Measurements on Rh (Fm-3m) find a longitudinal speed of sound of 6.194 km/s (298 K), a transverse speed of sound of 3470 m/s and a Debye temperature of 480 K (low-temperature value). MACE-MPA-0 (machine-learned potential) predicts that face-centered cubic rhodium metal has a longitudinal speed of sound in a polycrystal of 6.413 km/s, a transverse speed of sound in a polycrystal of 3.515 km/s and an elastic Debye temperature of 482.4 K.
DFT (PBEsol) gives B1 Cs1 F2 H2 (space group P4̄m2) (Pmm2 chemical order, 67% hetero-pairs) a longitudinal speed of sound in a polycrystal of 2.664 km/s, a transverse speed of sound in a polycrystal of 1.385 km/s and an elastic Debye temperature of 179.2 K.
PET-OMAD-S (machine-learned potential) gives CoPS (space group P213) a longitudinal speed of sound in a polycrystal of 7.654 km/s, a transverse speed of sound in a polycrystal of 4.625 km/s and an elastic Debye temperature of 652.5 K.
DFT (r2SCAN) gives Mn1 Pd6 Ta1 (space group P4/mmm) a longitudinal speed of sound in a polycrystal of 5.012 km/s, a transverse speed of sound in a polycrystal of 2.683 km/s and an elastic Debye temperature of 361.2 K.
Experiment gives VO2 (phase not stated) a Debye temperature of 750 K (150 to 300 K, calorimetric, heat capacity). PET-OMat-S (machine-learned potential) gives vanadium dioxide (space group Fm3̄m) a longitudinal speed of sound in a polycrystal of 9.395 km/s, a transverse speed of sound in a polycrystal of 5.149 km/s and an elastic Debye temperature of 814.2 K.
DFT (PBEsol) gives Co1 Fe2 Ni4 Pt1 (space group P4/mmm) a longitudinal speed of sound in a polycrystal of 5.768 km/s, a transverse speed of sound in a polycrystal of 3.106 km/s and an elastic Debye temperature of 460.1 K.
MACE-MPA-0 (machine-learned potential) gives Br3 Tl1 Yb1 (space group Pm3̄m) (at the lattice parameters of CsYbBr₃) a longitudinal speed of sound in a polycrystal of 2.391 km/s, a transverse speed of sound in a polycrystal of 1.280 km/s and an elastic Debye temperature of 126.5 K.
DFT (r2SCAN) predicts that Co2 Ni1 Ti1 (space group P4/mmm) (remark: doubtful) has a longitudinal speed of sound in a polycrystal of 6.281 km/s, a transverse speed of sound in a polycrystal of 3.475 km/s and an elastic Debye temperature of 509.6 K.
DFT (PBEsol) gives In1 Pa1 Ru2 (space group Fm3̄m) a longitudinal speed of sound in a polycrystal of 4.199 km/s, a transverse speed of sound in a polycrystal of 1.402 km/s and an elastic Debye temperature of 181.3 K.
hybrid DFT (HSE06) predicts that half-Heusler HfPtPb has a longitudinal speed of sound in a polycrystal of 3.964 km/s, a transverse speed of sound in a polycrystal of 2.104 km/s and an elastic Debye temperature of 250.2 K.
In experiments on AlSb (F-43m), the longitudinal speed of sound is 4.91 km/s, the transverse speed of sound is 2.84 km/s and the Debye temperature is 292 K (referred to 0 K). DFT (r2SCAN) predicts that wurtzite aluminum antimonide has a longitudinal speed of sound in a polycrystal of 4.844 km/s, a transverse speed of sound in a polycrystal of 2.756 km/s and an elastic Debye temperature of 295.0 K.
In experiments on Au1 Ga2 (Fm-3m), the Debye temperature is 192 K (CaF2 type, calorimetric, from 1.4-4.2 K heat capacity, low-temperature calorimetry). PET-OMAD-S (machine-learned potential) gives Au1 Ga2 (space group Fm3̄m) a longitudinal speed of sound in a polycrystal of 3.172 km/s, a transverse speed of sound in a polycrystal of 1.086 km/s and an elastic Debye temperature of 138.4 K.
DFT (PBEsol) gives Co3 Cr5 (space group Cmmm) a longitudinal speed of sound in a polycrystal of 7.038 km/s, a transverse speed of sound in a polycrystal of 3.701 km/s and an elastic Debye temperature of 558.3 K.
PET-OMat-S (machine-learned potential) gives Ir1 Pd3 (space group Pm3̄m) (at the lattice parameters of IrRh₃) a longitudinal speed of sound in a polycrystal of 5.227 km/s, a transverse speed of sound in a polycrystal of 2.586 km/s and an elastic Debye temperature of 357.4 K.
PET-OMat-S (machine-learned potential) gives Ba2MnTeO6 (space group Fm-3m) a longitudinal speed of sound in a polycrystal of 5.516 km/s, a transverse speed of sound in a polycrystal of 3.069 km/s and an elastic Debye temperature of 417.4 K.
DFT (PBEsol) predicts that Ca2 Cl3 Cs2 F1 H2 (space group Cmcm) has a longitudinal speed of sound in a polycrystal of 4.099 km/s, a transverse speed of sound in a polycrystal of 2.384 km/s and an elastic Debye temperature of 270.2 K.
Experimentally, LaN (Fm-3m) has a Debye temperature of 300 K (B1, calorimetric, computed per mole of metal atoms only, low-temperature specific heat). MACE-MPA-0 (machine-learned potential) gives rock-salt lanthanum nitride a longitudinal speed of sound in a polycrystal of 5.500 km/s, a transverse speed of sound in a polycrystal of 3.007 km/s and an elastic Debye temperature of 376.7 K.
SevenNet-l3i5 (machine-learned potential) gives I6 Mn1 Rb2 (space group Fm3̄m) a longitudinal speed of sound in a polycrystal of 1.556 km/s, a transverse speed of sound in a polycrystal of 0.703 km/s and an elastic Debye temperature of 68.45 K.
PET-OMat-S (machine-learned potential) gives CaCuTiH6 (space group F-43m) a longitudinal speed of sound in a polycrystal of 5.863 km/s, a transverse speed of sound in a polycrystal of 3.031 km/s and an elastic Debye temperature of 454.6 K.
PET-OMat-S (machine-learned potential) predicts that Nb1 Pt2 (space group Fd3̄m) has a longitudinal speed of sound in a polycrystal of 4.827 km/s, a transverse speed of sound in a polycrystal of 2.539 km/s and an elastic Debye temperature of 329.8 K.
MACE-MPA-0 (machine-learned potential) gives Au3 Mo1 Te4 (space group P4̄3m) a longitudinal speed of sound in a polycrystal of 1.961 km/s, a transverse speed of sound in a polycrystal of 0.980 km/s and an elastic Debye temperature of 104.3 K.
DFT (r2SCAN) gives Co4 Cu1 Pt1 (space group P6̄) a longitudinal speed of sound in a polycrystal of 5.152 km/s, a transverse speed of sound in a polycrystal of 2.498 km/s and an elastic Debye temperature of 367.6 K.
DFT (r2SCAN) predicts that Co1 Ga1 Sc2 (space group P4/mmm) has a longitudinal speed of sound in a polycrystal of 5.544 km/s, a transverse speed of sound in a polycrystal of 3.162 km/s and an elastic Debye temperature of 404.2 K.
PET-OMat-S (machine-learned potential) gives Ir3 Ti5 (space group Im3̄m) a longitudinal speed of sound in a polycrystal of 5.061 km/s, a transverse speed of sound in a polycrystal of 2.545 km/s and an elastic Debye temperature of 342.7 K.